Zr2Sn2S7Se in Pm, neutral Zr interstitial, 24-atom cell by rVV10 => calculated energy gap between occupied and unoccupied states 0.000 eV
V2Ru in P-3m1, (0001) surface, 13.3 Å film by DFT (PBEsol) => WF 4.03 eV
trigonal zirconium tantalum niobium nitride ZrTa4Nb3N8 in P3m1 by DFT-LDA (remark: doubtful) => density of states within about 0.4 eV of the Fermi energy 0.257 states/eV per atom
rhombohedral Nb3Ru4Ga intermetallic in R-3m, Pd incorporated on the Ru sublattice (PdRu) (next to 3 Ga, 5 Nb and 6 Ru), doped with 25% palladium by DFT (PBEsol) => density of states within about 0.4 eV of the Fermi energy 0.804 states/eV per atom